Relaxed structures from a DFT study of interstitial H in amorphous In-Al oxide (In:Al = 2:1)

They can include metastable forms and reference structures, such as a clean host or a free molecule. Learned potentials proposed many of the starting structures, and made any amorphous part.

A periodic cell (Al20HIn40O90, charge -1), relaxed in HSE06:
151
Lattice="12.325 0 0 0 12.325 0 0 0 12.325" pbc="T T T"
O 9.879 7.552 0.09
O 3.064 2.836 0.248
O 4.238 9.39 0.217
O 8.591 0.039 0.289
O 10.444 2.386 0.276
In 4.789 5.247 0.311
O 11.817 9.76 0.326
Al 5.788 8.521 0.5
In 1.746 4.585 0.56
O 12.309 5.697 0.727
In 4.766 1.786 0.829
Al 9.578 3.885 0.842
In 2.585 8.284 0.751
O 7.934 3.079 0.992
O 3.096 6.293 1.229
O 6.729 9.98 1.247
Al 11.352 1.143 1.25
O 3.858 12.089 1.348
O 0.671 1.818 1.48
O 8.764 5.473 1.504
Al 9.354 7.111 1.737
O 9.642 9.773 1.869
In 8.13 1.131 2.04
O 11.884 11.788 2.012
Al 11.304 10.1 2.061
In 2.009 11.474 2.109
O 5.238 4.551 2.237
O 6.026 1.179 2.331
O 10.701 4.037 2.297
O 5.316 7.873 2.273
O 1.987 9.404 2.33
In 5.624 11.421 2.286
In 7.279 4.551 2.534
Al 11.857 5.372 2.544
O 7.992 7.929 2.45
Al 8.039 9.772 2.549
O 10.169 1.243 2.679
O 1.234 4.477 2.669
O 10.807 6.898 2.728
O 7.728 11.561 3.048
O 3.564 2.346 3.091
In 3.808 6.868 3.289
In 1.476 2.428 3.354
O 8.003 2.951 3.636
Al 4.414 3.808 3.599
Al 6.57 7.743 3.581
O 12.07 9.653 3.589
O 1.798 7.116 3.712
O 1.548 0.238 3.775
In 10.125 2.992 3.971
O 6.903 6.031 4.034
O 4.543 11.447 4.047
In 11.55 0.029 4.066
Al 1.281 8.791 4.073
O 6.955 9.435 4.088
O 3.43 5.077 4.255
O 12.078 5.386 4.401
In 4.744 1.152 4.525
O 11.954 2.053 4.526
Al 1.567 5.391 4.482
O 5.518 3.094 4.729
O 9.959 11.255 4.766
In 10.775 6.989 4.857
O 5.061 7.71 4.918
O 2.587 9.685 4.981
O 9.334 5.411 5.214
In 7.948 11.159 5.151
Al 7.306 2.695 5.28
O 1.793 3.377 5.333
In 4.812 9.773 5.27
O 6.741 0.961 5.43
Al 7.621 5.635 5.569
O 0.19 8.263 5.624
In 2.173 11.611 5.583
O 9.549 8.49 5.699
O 9.214 2.61 5.826
In 11.121 9.884 5.807
O 0.111 11.626 5.958
O 3.369 0.931 6.133
O 1.94 5.958 6.195
O 7.181 4.14 6.324
O 6.245 10.86 6.418
In 0.397 2.205 6.493
In 3.015 4.295 6.768
O 7.256 6.828 6.784
In 10.179 4.558 6.909
In 5.2 7.074 7.047
Al 6.609 0.264 7.091
H 11.042 1.333 7.069
O 10.855 6.591 7.207
O 8.376 11.998 7.161
In 0.619 7.038 7.309
O 4.4 9.085 7.316
O 12.036 3.907 7.376
O 4.77 5.079 7.406
In 9.006 7.725 7.607
In 9.28 1.612 7.72
O 2.297 11.184 7.714
O 7.147 1.807 7.92
O 10.934 10.197 7.904
O 1.014 1.119 8.142
In 6.39 3.828 8.237
In 0.061 11.644 8.234
In 3.183 0.851 8.276
Al 3.069 9.754 8.311
O 5.224 12.315 8.26
O 9.113 3.745 8.447
O 7.814 9.208 8.433
O 2.387 3.365 8.507
O 1.742 8.594 8.547
In 5.945 10.187 8.668
In 9.144 10.845 8.848
O 1.319 6.09 9.07
O 4.941 2.583 9.176
O 5.029 7.216 9.209
O 10.125 0.427 9.301
In 0.49 4.173 9.256
O 8.751 6.65 9.452
O 4.035 10.216 9.716
Al 9.103 4.896 9.798
O 7.268 11.479 9.82
In 6.235 1.042 9.904
O 10.97 5.018 9.876
In 3.1 6.804 9.854
O 7.102 4.73 10.018
Al 0.794 8.804 10.051
O 0.474 10.549 10.115
In 6.879 7.067 10.304
O 2.899 0.979 10.418
In 3.421 3.194 10.391
O 11.582 8.101 10.478
O 7.852 2.105 10.653
O 9.58 10.18 10.878
O 1.061 3.438 11.105
O 3.322 5.17 11.117
O 1.974 8.076 11.145
In 9.634 1.129 11.167
O 6.701 8.958 11.247
In 11.206 6.25 11.422
Al 7.403 3.557 11.526
O 9.062 4.45 11.518
In 3.817 11.286 11.537
Al 10.536 8.986 11.648
O 5.431 0.302 11.69
In 7.723 10.707 11.736
Al 0.16 11.13 11.739
O 11.755 0.391 11.836
In 1.398 1.482 11.848
O 5.654 3.439 11.98
O 5.978 6.803 12.2
O 1.772 11.528 12.307

A periodic cell (Al20HIn40O90, charge -1), relaxed in r2SCAN:
151
Lattice="12.325 0 0 0 12.325 0 0 0 12.325" pbc="T T T"
O 1.689 11.569 0.025
O 9.812 7.547 0.062
O 3.014 2.828 0.192
O 8.548 0.077 0.345
O 10.452 2.417 0.335
In 4.828 5.366 0.312
O 11.804 9.731 0.348
O 4.212 9.509 0.354
In 1.757 4.685 0.456
Al 5.739 8.564 0.478
O 12.235 5.678 0.631
In 2.506 8.379 0.758
In 4.728 1.856 0.87
Al 9.581 3.898 0.882
O 7.915 3.086 1.036
O 3.117 6.393 1.202
O 6.791 9.902 1.203
Al 11.308 1.123 1.302
O 3.798 12.203 1.319
O 0.642 1.764 1.442
O 8.765 5.469 1.507
Al 9.377 7.104 1.729
O 9.617 9.791 1.818
In 8.111 1.132 2.134
Al 11.279 10.093 2.067
In 5.587 11.365 2.109
O 11.849 11.792 2.07
O 5.285 4.538 2.193
In 2.001 11.525 2.17
O 10.697 4.048 2.324
O 5.386 7.846 2.269
O 5.983 1.19 2.383
O 1.974 9.455 2.396
O 1.268 4.524 2.539
Al 11.893 5.364 2.476
O 8.029 7.885 2.48
In 7.307 4.562 2.58
Al 8.049 9.73 2.564
O 10.126 1.283 2.743
O 10.852 6.876 2.682
O 3.551 2.4 2.911
O 7.662 11.545 2.976
In 1.474 2.48 3.216
In 3.778 7.035 3.272
Al 4.323 3.878 3.503
Al 6.62 7.725 3.632
O 11.995 9.626 3.599
O 1.766 7.177 3.722
O 1.617 0.33 3.837
O 8.023 2.923 3.793
O 4.499 11.319 3.844
In 11.471 0.03 4.115
In 10.15 3.145 4.101
O 3.455 5.206 4.144
O 6.974 5.995 4.121
Al 1.224 8.842 4.137
O 7.014 9.417 4.075
In 4.663 1.049 4.28
O 12.006 2.094 4.319
O 12.144 5.329 4.359
Al 1.632 5.427 4.473
O 5.283 3.103 4.713
In 10.811 6.893 4.822
O 9.844 11.248 4.765
O 5.111 7.754 4.937
Al 6.902 2.672 5.146
O 2.487 9.781 5.071
In 7.829 11.165 5.093
O 1.891 3.523 5.182
O 9.461 5.144 5.207
In 4.665 9.818 5.308
O 6.683 0.943 5.375
O 9.449 8.299 5.494
Al 7.757 5.5 5.606
O 0.155 8.24 5.623
In 2.082 11.773 5.708
In 10.964 9.787 5.773
O 12.293 11.479 5.944
O 3.787 0.698 6.114
In 0.315 2.494 6.238
O 10.261 2.524 6.214
O 2.037 6.02 6.186
O 7.307 3.929 6.267
O 6.162 10.864 6.327
In 3.034 4.323 6.799
O 7.391 6.62 6.895
Al 6.409 0.181 7.049
In 5.326 7.123 7.04
In 10.314 4.598 7.116
O 10.888 6.6 7.179
O 8.279 12.018 7.17
O 1.343 1.118 7.261
O 4.861 5.075 7.334
In 0.655 7.046 7.303
O 12.283 4.129 7.36
O 4.362 9.084 7.367
In 8.998 1.691 7.641
In 9.11 7.813 7.609
O 10.394 9.581 7.83
O 2.305 11.229 7.802
O 6.945 1.773 7.87
In 3.295 0.973 8.203
In 6.395 3.858 8.232
In 0.211 11.801 8.204
Al 3.014 9.748 8.326
O 8.939 3.766 8.415
O 5.209 12.165 8.401
O 2.446 3.337 8.545
O 1.695 8.583 8.531
O 7.551 9.003 8.532
In 8.994 10.732 8.79
In 5.827 10.071 9.037
H 10.841 0.46 9.1
O 1.357 6.105 9.092
O 4.921 2.542 9.157
O 5.066 7.215 9.191
O 9.869 0.64 9.295
In 0.56 4.202 9.298
O 8.852 6.67 9.517
O 10.908 4.92 9.748
Al 9.011 4.889 9.8
In 3.142 6.844 9.849
O 3.862 10.109 9.841
In 6.226 1.014 9.928
O 7.337 11.504 9.875
O 7.084 4.766 10.04
Al 0.777 8.746 10.062
In 6.958 7.226 10.205
O 0.473 10.457 10.171
O 2.807 0.946 10.343
In 3.479 3.191 10.44
O 11.567 8.03 10.478
O 7.805 2.162 10.647
O 9.582 10.154 10.848
O 0.984 3.438 11.127
O 3.321 5.194 11.131
O 6.491 9.136 11.115
O 1.977 8.043 11.156
In 9.553 1.213 11.278
In 11.059 6.178 11.335
O 9.071 4.444 11.531
In 3.699 11.378 11.526
Al 7.362 3.602 11.552
Al 10.547 8.952 11.632
O 5.408 0.317 11.72
Al 0.106 11.108 11.733
O 11.62 0.347 11.842
In 1.339 1.475 11.822
In 7.784 10.704 11.783
O 5.609 3.489 11.963
O 6.04 6.902 12.128

A periodic cell (Al20HIn40O90, charge -1), relaxed in HSE06:
151
Lattice="12.325 0 0 0 12.325 0 0 0 12.325" pbc="T T T"
O 9.846 7.558 0.055
O 3.031 2.792 0.21
O 1.739 11.606 0.176
O 8.527 0.06 0.338
O 10.405 2.403 0.324
In 4.82 5.328 0.315
O 4.21 9.479 0.298
O 11.819 9.747 0.374
In 1.759 4.639 0.496
Al 5.735 8.55 0.465
O 12.27 5.677 0.658
In 2.555 8.32 0.731
In 4.774 1.845 0.84
Al 9.555 3.902 0.872
O 7.902 3.091 1.044
O 3.114 6.339 1.208
O 6.794 9.894 1.184
Al 11.279 1.154 1.319
O 3.943 12.155 1.29
O 0.578 1.858 1.45
O 8.761 5.483 1.488
Al 9.38 7.122 1.721
O 9.626 9.701 1.821
In 8.119 1.153 2.111
Al 11.266 10.119 2.068
O 11.687 11.836 2.051
O 5.284 4.517 2.198
In 5.688 11.377 2.156
O 10.677 4.053 2.315
O 5.349 7.844 2.259
In 2.32 11.393 2.303
O 6.01 1.203 2.385
O 2.084 9.359 2.406
Al 11.88 5.355 2.488
O 7.994 7.859 2.452
Al 8.054 9.694 2.546
O 1.257 4.505 2.574
In 7.306 4.591 2.572
O 10.84 6.871 2.689
O 10.083 1.341 2.77
O 3.546 2.373 2.942
O 7.705 11.537 2.959
In 1.469 2.445 3.224
In 3.756 7.023 3.281
Al 4.314 3.867 3.509
Al 6.587 7.731 3.611
O 12.058 9.67 3.558
O 1.757 7.159 3.745
O 1.615 0.273 3.785
O 8.007 2.997 3.81
O 4.438 11.321 3.784
O 7.015 9.417 4.038
In 11.486 0.001 4.093
In 10.143 3.121 4.08
O 3.443 5.197 4.148
O 6.944 6.011 4.115
Al 1.227 8.832 4.135
In 4.692 1.058 4.295
O 12.013 2.055 4.336
O 12.115 5.326 4.365
Al 1.608 5.404 4.469
O 5.27 3.11 4.732
In 10.802 6.903 4.82
O 9.858 11.226 4.762
O 5.082 7.786 4.925
O 2.476 9.815 5.05
In 7.86 11.144 5.075
Al 6.899 2.717 5.156
O 1.87 3.522 5.198
O 9.433 5.187 5.214
In 4.631 9.841 5.304
O 6.697 0.982 5.359
O 9.475 8.318 5.503
Al 7.731 5.531 5.601
O 0.144 8.265 5.615
In 2.049 11.795 5.716
In 10.978 9.807 5.812
O 12.282 11.505 5.935
O 3.802 0.647 6.096
In 0.309 2.482 6.243
O 10.209 2.531 6.173
O 1.972 6.007 6.187
O 6.155 10.907 6.221
O 7.276 3.973 6.297
In 2.985 4.347 6.817
O 7.36 6.676 6.861
Al 6.426 0.186 7.013
In 5.312 7.144 7.03
In 10.298 4.603 7.069
O 1.396 1.123 7.219
O 10.894 6.597 7.183
O 8.269 12.035 7.165
O 4.813 5.103 7.333
In 0.643 7.087 7.304
O 12.206 4.031 7.428
O 4.364 9.098 7.358
In 8.991 1.718 7.643
In 9.093 7.823 7.599
O 10.365 9.578 7.836
O 2.319 11.234 7.803
O 6.939 1.798 7.857
In 3.323 0.927 8.193
In 6.319 3.859 8.224
Al 3.026 9.756 8.333
In 0.246 11.857 8.261
O 9.017 3.762 8.43
O 5.249 12.145 8.368
O 1.692 8.607 8.534
O 7.546 9.062 8.479
O 2.407 3.385 8.553
In 8.979 10.741 8.779
H 10.814 0.452 9.104
O 4.863 2.511 9.131
O 1.361 6.112 9.061
In 5.841 10.067 9.08
O 5.048 7.213 9.183
O 9.852 0.648 9.288
In 0.54 4.23 9.325
O 8.796 6.667 9.48
Al 9.032 4.898 9.8
O 10.922 4.974 9.828
In 3.146 6.779 9.846
O 3.882 10.141 9.836
In 6.235 1.016 9.885
O 7.336 11.495 9.902
O 7.07 4.737 9.997
Al 0.828 8.773 10.094
In 6.921 7.169 10.211
O 2.737 0.937 10.328
O 0.607 10.478 10.282
In 3.412 3.145 10.43
O 11.611 8.068 10.5
O 7.801 2.135 10.646
O 9.595 10.155 10.845
O 1.024 3.438 11.133
O 3.335 5.149 11.128
O 2.007 7.987 11.147
O 6.526 9.093 11.108
In 9.544 1.183 11.275
In 11.128 6.228 11.378
Al 7.363 3.585 11.53
O 9.028 4.432 11.521
In 3.683 11.391 11.525
O 5.342 0.384 11.631
Al 10.578 8.981 11.643
O 11.667 0.366 11.837
In 7.81 10.666 11.777
Al 0.179 11.132 11.826
In 1.327 1.471 11.875
O 5.625 3.484 11.964
O 5.998 6.88 12.119

A periodic cell (Al20HIn40O90, charge -1), relaxed in r2SCAN:
151
Lattice="12.325 0 0 0 12.325 0 0 0 12.325" pbc="T T T"
O 9.934 7.624 0.015
O 4.355 9.397 0.079
O 1.733 11.496 0.128
O 11.705 9.809 0.177
O 8.647 0.043 0.325
O 3.078 2.763 0.278
O 10.42 2.396 0.354
In 4.752 5.169 0.351
Al 5.84 8.461 0.475
In 1.508 7.619 0.643
Al 9.768 4.036 0.844
In 1.402 4.272 0.773
O 11.554 4.937 0.848
H 3.664 9.224 0.786
In 4.811 1.746 0.867
O 7.998 3.107 1.057
O 2.875 5.946 1.101
O 6.787 9.935 1.203
Al 11.313 1.202 1.293
O 8.803 5.575 1.387
O 3.903 11.953 1.372
O 0.611 2.003 1.462
Al 9.38 7.23 1.683
O 2.584 8.955 1.848
Al 11.277 10.127 1.898
O 11.66 11.845 1.872
O 9.689 9.524 2.033
In 8.144 1.171 2.06
O 5.387 4.471 2.226
O 5.307 7.822 2.186
In 2.187 11 2.226
In 5.683 11.395 2.337
O 6.027 1.178 2.428
O 7.912 7.852 2.424
In 7.464 4.561 2.564
Al 8.026 9.684 2.557
O 10.29 4.005 2.703
O 10.134 1.242 2.808
O 0.967 4.437 2.807
Al 11.572 5.209 2.766
O 10.772 6.877 2.772
O 3.522 2.417 3.003
In 3.543 7.127 3
O 7.757 11.512 3.045
O 0.194 9.76 3.099
In 1.488 2.345 3.395
Al 4.319 3.958 3.514
O 1.539 0.079 3.616
O 1.52 7.112 3.56
Al 6.487 7.646 3.558
O 7.938 2.909 3.932
O 3.317 5.276 3.952
O 6.889 9.382 4.037
O 4.431 11.435 4.028
In 11.594 12.241 3.978
O 6.941 5.971 4.113
Al 1.131 8.704 4.168
In 10.056 2.795 4.269
Al 1.51 5.394 4.439
In 4.516 1.176 4.488
O 12.079 1.919 4.507
O 11.964 5.387 4.603
O 9.977 11.111 4.651
O 5.175 3.231 4.836
O 4.998 7.708 4.818
O 2.504 9.679 4.756
In 10.642 7.021 4.886
In 4.835 9.777 5.241
In 7.97 11.026 5.16
Al 6.788 2.744 5.253
O 1.807 3.596 5.3
O 9.329 5.394 5.405
O 6.435 1.038 5.477
O 0.018 8.383 5.538
In 2.08 11.576 5.539
Al 7.615 5.546 5.667
O 9.414 8.523 5.752
O 3.046 1.05 6.007
O 2.004 6.215 6.037
In 10.976 9.927 6
O 0.018 11.601 5.952
O 10.293 2.551 6.326
O 6.265 10.859 6.337
In 0.405 2.384 6.433
O 7.236 3.989 6.403
O 7.202 6.728 6.876
In 5.136 7.12 6.921
In 2.779 4.551 6.995
In 10.448 4.656 6.99
Al 6.482 0.209 7.077
O 8.367 12.13 7.066
O 4.258 9.082 7.201
O 10.916 6.731 7.271
In 0.664 7.121 7.289
O 0.06 4.182 7.419
O 4.696 5.167 7.446
In 8.961 7.676 7.67
O 2.234 11.31 7.681
In 9.101 1.804 7.907
O 7.044 1.818 7.95
O 10.881 10.253 8.027
O 0.752 1.258 8.1
O 5.048 0.08 8.162
In 3.107 1.018 8.214
Al 3.03 9.857 8.215
In 6.241 3.882 8.292
O 7.831 9.241 8.342
In 0.02 11.715 8.278
O 1.606 8.752 8.365
O 2.431 3.2 8.537
O 9.357 3.859 8.566
O 1.757 6.001 8.795
In 9.027 10.943 8.789
O 5.234 7.49 9.136
In 5.939 9.688 9.144
O 10.126 0.528 9.225
O 4.891 2.57 9.208
In 0.623 4.273 9.373
O 8.82 6.629 9.512
O 3.95 10.184 9.689
O 7.137 11.435 9.756
In 6.13 1 9.871
Al 9.451 4.993 9.913
In 3.305 6.948 9.88
Al 0.82 8.939 9.946
O 6.962 4.699 10.067
O 11.229 5.242 10.075
O 0.544 10.687 10.104
O 11.604 8.208 10.289
O 2.881 0.865 10.424
In 6.918 6.832 10.361
In 3.46 3.21 10.491
O 7.838 2.029 10.624
O 9.481 10.262 10.808
O 3.72 5.222 10.855
O 2.081 8.239 10.967
O 1.163 3.426 11.149
O 6.693 8.943 11.135
In 9.673 1.165 11.18
Al 10.484 9.007 11.411
Al 7.432 3.507 11.526
O 9.07 4.345 11.475
In 3.743 11.311 11.506
O 5.489 0.205 11.722
In 11.631 6.455 11.702
In 7.636 10.811 11.732
Al 0.154 11.193 11.739
O 11.783 0.475 11.765
In 1.461 1.393 11.909
O 5.669 3.325 11.994
O 5.986 6.755 12.213

A periodic cell (Al20HIn40O90, charge -1), relaxed in HSE06:
151
Lattice="12.325 0 0 0 12.325 0 0 0 12.325" pbc="T T T"
O 9.96 7.623 0.03
O 4.374 9.41 0.064
O 1.735 11.505 0.11
O 11.716 9.82 0.171
O 8.64 0.037 0.309
O 3.063 2.742 0.262
O 10.415 2.391 0.356
In 4.74 5.168 0.36
Al 5.844 8.46 0.489
In 1.534 7.598 0.618
In 4.801 1.751 0.848
In 1.393 4.259 0.782
H 3.679 9.229 0.755
Al 9.758 4.028 0.862
O 11.549 4.929 0.863
O 8.007 3.102 1.079
O 2.867 5.923 1.107
O 6.785 9.954 1.201
Al 11.31 1.198 1.291
O 8.792 5.564 1.401
O 3.899 11.923 1.373
O 0.606 2.002 1.458
Al 9.375 7.212 1.684
O 2.578 8.946 1.812
Al 11.278 10.131 1.887
O 11.655 11.848 1.882
In 8.142 1.16 2.034
O 9.684 9.556 2.031
O 5.378 4.501 2.249
O 5.3 7.835 2.196
In 2.182 10.986 2.199
In 5.678 11.405 2.324
O 6.029 1.177 2.387
O 7.903 7.866 2.382
In 7.45 4.555 2.573
Al 8.025 9.693 2.557
O 10.29 3.995 2.718
O 10.116 1.233 2.805
O 0.965 4.423 2.809
Al 11.565 5.201 2.771
O 10.752 6.868 2.787
O 3.512 2.418 3.017
In 3.547 7.125 3.008
O 7.744 11.522 3.042
O 0.192 9.754 3.083
In 1.478 2.333 3.395
Al 4.307 3.959 3.518
O 1.547 0.067 3.59
O 1.536 7.118 3.566
Al 6.498 7.657 3.552
O 7.933 2.948 3.961
O 3.31 5.279 3.96
O 6.926 9.377 4.043
O 4.473 11.44 4.035
In 11.599 12.221 3.976
O 6.974 5.993 4.107
Al 1.131 8.709 4.159
In 10.044 2.77 4.263
Al 1.504 5.392 4.437
In 4.529 1.18 4.486
O 12.074 1.89 4.512
O 11.967 5.392 4.594
O 2.517 9.683 4.715
O 9.968 11.137 4.688
O 5.163 3.233 4.837
O 5.016 7.717 4.818
In 10.652 7.008 4.897
In 7.956 11.082 5.145
In 4.861 9.778 5.237
Al 6.778 2.776 5.27
O 1.794 3.581 5.308
O 9.333 5.412 5.447
O 6.442 1.065 5.475
O 0.02 8.384 5.53
In 2.104 11.567 5.5
Al 7.62 5.567 5.672
O 9.445 8.495 5.775
O 0.053 11.536 5.909
O 3.074 1.017 5.994
O 1.976 6.19 6.045
In 10.966 9.916 5.994
O 10.27 2.567 6.317
O 6.266 10.889 6.311
In 0.381 2.39 6.43
O 7.196 4.028 6.419
O 7.202 6.753 6.872
In 5.149 7.125 6.921
In 2.772 4.543 6.988
In 10.44 4.662 7.015
Al 6.478 0.232 7.072
O 8.348 12.15 7.077
O 4.263 9.06 7.178
O 10.934 6.728 7.299
In 0.668 7.133 7.286
O 0.029 4.148 7.449
O 4.67 5.192 7.464
In 8.957 7.679 7.682
O 2.267 11.281 7.65
O 7.039 1.847 7.949
In 9.088 1.82 7.904
O 0.769 1.204 8.03
O 10.878 10.308 8.004
O 5.054 0.117 8.159
In 3.1 1.012 8.194
Al 3.063 9.839 8.209
In 0.116 11.642 8.222
In 6.214 3.892 8.306
O 1.618 8.753 8.36
O 7.846 9.261 8.353
O 2.418 3.199 8.523
O 9.365 3.861 8.584
O 1.749 6.008 8.796
In 9.027 10.973 8.79
O 4.891 2.588 9.239
O 5.24 7.49 9.154
In 5.973 9.664 9.213
O 10.044 0.561 9.254
In 0.618 4.303 9.382
O 8.802 6.622 9.514
O 3.984 10.197 9.674
O 7.134 11.422 9.814
In 6.129 1.001 9.864
Al 9.448 4.994 9.929
In 3.321 6.906 9.868
Al 0.854 8.921 9.953
O 6.952 4.7 10.071
O 11.224 5.242 10.109
O 0.566 10.669 10.094
O 11.639 8.196 10.299
O 2.821 0.874 10.388
In 6.911 6.809 10.382
In 3.426 3.196 10.479
O 7.799 2.035 10.655
O 9.51 10.229 10.789
O 3.71 5.198 10.862
O 2.124 8.214 10.95
O 1.155 3.443 11.15
In 9.64 1.195 11.188
O 6.733 8.912 11.16
Al 10.519 8.992 11.41
Al 7.416 3.517 11.538
O 9.056 4.343 11.488
In 3.731 11.324 11.493
O 5.394 0.279 11.688
In 11.643 6.446 11.729
In 7.713 10.753 11.745
Al 0.159 11.197 11.718
O 11.782 0.473 11.765
In 1.436 1.4 11.893
O 5.676 3.358 12.046
O 5.954 6.756 12.214
